DFT results

1. α-AlF3(01-12) at its fivefold site, ligand transfer F* + SiHCl(CH3)2 → H* + SiFCl(CH3)2, which hands H to a top Al atom (originally bonded to 5 F), 1.92 nm² cell: transition-state theory on HSE06-D3(BJ)//r²SCAN+rVV10 (remark: r2SCAN+rVV10 missed its lab check on barriers; a lower path may exist) log10(rate/s⁻¹) per free site, from the gas at 1 Torr and 150 °C -14.6, log10(rate/s⁻¹) per free site, from the gas at 1 Torr and 250 °C -11.9, log10(rate/s⁻¹) per free site, from the gas at 1 Torr and 350 °C -10.0, log10 k<sub>ads</sub>→TS (s⁻¹) at 150 °C, adsorbed state as reactant -13.6, log10 k<sub>ads</sub>→TS (s⁻¹) at 250 °C, adsorbed state as reactant -8.7, log10 k<sub>ads</sub>→TS (s⁻¹) at 350 °C, adsorbed state as reactant -5.3
2. amorphous SiO<sub>2</sub> surface with an F coverage of 4.1 nm⁻², etch step (*O)SiF3 + F(g) → *O• + SiF4(g) (F• breaking the last Si-O back bond, from the Si side; once the site has reacted with 1 HF), at a site where one Si atom starts bonded to F at 1.56, F at 1.56, F at 1.57, O at 1.60 Å, 1.45 nm² cell: transition-state theory on HSE06-D3(BJ)//r²SCAN+rVV10 with a ωB97M-V cluster correction (remark: r2SCAN+rVV10 missed its lab check on barriers; one patch of a glass that a learned potential made; one site of one small amorphous model; semilocal DFT tends to lower or remove radicals' barriers; the surface is metastable, as it has a lower form) log10(rate/s⁻¹) per free site, from the gas at 1 Torr and 25 °C 3.4, log10(rate/s⁻¹) per free site, from the gas at 1 Torr and 250 °C 3.7, log10(rate/s⁻¹) per free site, from the gas at 1 Torr and 600 °C 4.0
3. bare zinc-blende ZnS(110), etch step CHF3(g) → CHF2 (on 1 S) + F (on 1 Zn) (CHF3 breaking its C-F bond), 1.22 nm² cell: transition-state theory on rev-vdW-DF2//r²SCAN+rVV10 (remark: not checked against measurements) log10(rate/s⁻¹) per free site, from the gas at 1 Torr and 25 °C -21.0, log10(rate/s⁻¹) per free site, from the gas at 1 Torr and 250 °C -11.2, log10(rate/s⁻¹) per free site, from the gas at 1 Torr and 600 °C -5.8, log10 k<sub>ads</sub>→TS (s⁻¹) at 25 °C, adsorbed state as reactant -14.1, log10 k<sub>ads</sub>→TS (s⁻¹) at 250 °C, adsorbed state as reactant -3.0
4. β-phase Si<sub>3</sub>N<sub>4</sub> (10-10) surface functionalized with NH<sub>2</sub> at 4.5 groups/nm² and NH at 4.5 groups/nm², etch step (*N)2SiF2 + HF(g) → (*N)SiF3 + *NH (HF breaking the Si-N back bond, with a neighbouring group of the surface as the proton's relay; once the site has reacted with 1 HF), 1.32 nm² cell: transition-state theory on HSE06-D3(BJ)//r²SCAN+rVV10 (remark: r2SCAN+rVV10 missed its lab check on barriers) log10(r/s⁻¹) for barrier crossing per vacant site from the gas at 1 Torr and 250 °C -3.5, log10(r/s⁻¹) for barrier crossing per vacant site from the gas at 1 Torr and 600 °C -0.9, log10 of the elementary-step rate constant in s⁻¹ from the adsorbed state at T = 25 °C -12.7, log10 of the elementary-step rate constant in s⁻¹ from the adsorbed state at T = 250 °C -1.8, log10 of the elementary-step rate constant in s⁻¹ from the adsorbed state at T = 600 °C 4.0
5. SiC (4H polytype, (0001) surface, each top Si singly H-terminated), etch step (*C)3Si• + CH3Cl(g) → (*C)3SiCl + CH3(g) (the dangling bond taking Cl from CH3Cl), 0.98 nm² cell: transition-state theory on rev-vdW-DF2//r²SCAN+rVV10 (remark: r2SCAN+rVV10 missed its lab check on barriers; on the hexagonally stacked one of this polytype's two terraces; semilocal DFT tends to lower or remove radicals' barriers) log10(r/s⁻¹) for barrier crossing per vacant site from the gas at 1 Torr and 250 °C 4.4, log10(r/s⁻¹) for barrier crossing per vacant site from the gas at 1 Torr and 600 °C 4.2
6. I-terminated Ge(100)-(2×1), one I per dimer atom, etch step Cl2(g) → Cl (on a further I) + Cl (on the site's own Ge), with none of the surface's bonds parted, and I-I formed (the first reaction of Cl2 near the Ge-Ge dimer bond of (*Ge)2(*GeI)GeI), 1.28 nm² cell: transition-state theory on RPBE//r²SCAN+rVV10 (remark: r2SCAN+rVV10 missed its lab check on barriers; a lower path may exist; another bond may react more easily) log10(rate/s⁻¹) per free site, from the gas at 1 Torr and 25 °C -27.6, log10(rate/s⁻¹) per free site, from the gas at 1 Torr and 250 °C -15.0, log10(rate/s⁻¹) per free site, from the gas at 1 Torr and 600 °C -8.1
7. Cl-terminated Ge(001)-(2×1), reaction Si2H6(g) + Cl* → SiH3* + SiH3Cl(g) (exchange with a surface group; the two bonds swap partners) at a surface Sn atom next to Ge, 2.56 nm² cell: transition-state theory on RPBE//r²SCAN+rVV10 (remark: not checked against measurements) log10(rate/s⁻¹) per free site from the gas at 1 Torr, 300 °C -22.8, log10(rate/s⁻¹) per free site from the gas at 1 Torr, 400 °C -19.2, log10(rate/s⁻¹) per free site from the gas at 1 Torr, 500 °C -16.4
8. H-covered (000-1) surface of GaN, reaction NH2(g) + H* → NH3(g) (abstraction by a radical) at a surface N atom, H on three top atoms in four, 1.05 nm² cell: transition-state theory on RPBE//r²SCAN+rVV10 (remark: r2SCAN+rVV10 missed its lab check on barriers) log10(rate/s⁻¹) per free site from the gas at 1 Torr, 700 °C 2.7, log10(rate/s⁻¹) per free site from the gas at 1 Torr, 900 °C 2.9, log10(rate/s⁻¹) per free site from the gas at 1 Torr, 1100 °C 3.0
9. hydroxylated α-phase Al<sub>2</sub>O<sub>3</sub>(0001) at 15.3 bridging OH per nm², reaction O-BCl2* + H2O → O-BCl(OH)* + HCl (co-reactant's ligand exchange; following O-H* + BCl3 → O-BCl2* + HCl; the grafted B is bonded to one O of the surface), 1.37 nm² cell: transition-state theory on HSE06-D3(BJ)//r²SCAN+rVV10 (remark: r2SCAN+rVV10 missed its lab check on barriers; a lower path may exist) log10(r/s⁻¹) per free site from the gas at 1 Torr and 100 °C 3.2, log10(r/s⁻¹) per free site from the gas at 1 Torr and 200 °C 2.7, log10(r/s⁻¹) per free site from the gas at 1 Torr and 300 °C 2.4, log10(r/s⁻¹) per free site from the gas at 1 Torr and 400 °C 2.2, log10 surface reaction rate constant (s⁻¹, from the adsorbed state, 100 °C) 5.6, log10 surface reaction rate constant (s⁻¹, from the adsorbed state, 200 °C) 6.8
10. bare NiO(100) surface, etch step CF3I(g) → CF3 (near the surface, with no covalent bond to it) + I (on 2 Ni) (CF3I breaking its C-I bond), 1.38 nm² cell: transition-state theory on HSE06-D3(BJ)//r²SCAN+rVV10 (remark: not checked against measurements; a structure isn't fully relaxed; no Hubbard U) log10(rate/s⁻¹) per free site, from the gas at 1 Torr and 25 °C -19.0, log10(rate/s⁻¹) per free site, from the gas at 1 Torr and 250 °C -9.9, log10(rate/s⁻¹) per free site, from the gas at 1 Torr and 600 °C -4.9, log10 k<sub>ads</sub>→TS (s⁻¹) at 25 °C, adsorbed state as reactant -16.7, log10 k<sub>ads</sub>→TS (s⁻¹) at 250 °C, adsorbed state as reactant -3.8, log10 k<sub>ads</sub>→TS (s⁻¹) at 600 °C, adsorbed state as reactant 3.1
11. hydroxylated monoclinic HfO<sub>2</sub> (-111) with terminal and bridging OH densities of 2.3 and 2.3 nm⁻² respectively, reaction O-H* + SnCl4 → O-SnCl3* + HCl (first ligand exchange), 1.31 nm² cell: transition-state theory on RPBE//r²SCAN+rVV10 (remark: r2SCAN+rVV10 missed its lab check on barriers; a lower path may exist) log10(r/s⁻¹) per free site from the gas at 1 Torr and 400 °C -8.7
12. fluorinated wz-ZnO(10-10), 11.9 F nm⁻², ligand transfer F* + SiF3Cl → Cl* + SiF4, which hands Cl to a top Zn atom (originally bonded to 4 F and 1 O), 1.34 nm² cell: transition-state theory on ωB97M-V//r²SCAN+rVV10 (remark: r2SCAN+rVV10 missed its lab check on barriers; a higher saddle may lie on the way; other bonds change too; the saddle covers only a later part of the step; the saddle may be that of another motion; the surface is metastable, as it has a lower form) log10(rate/s⁻¹) per free site, from the gas at 1 Torr and 150 °C 2.4, log10(rate/s⁻¹) per free site, from the gas at 1 Torr and 250 °C 1.7, log10(rate/s⁻¹) per free site, from the gas at 1 Torr and 350 °C 1.3, log10 of the rate constant (s⁻¹) from an intermediate at 150 °C 5.8, log10 of the rate constant (s⁻¹) from an intermediate at 250 °C 7.3, log10 of the rate constant (s⁻¹) from an intermediate at 350 °C 8.3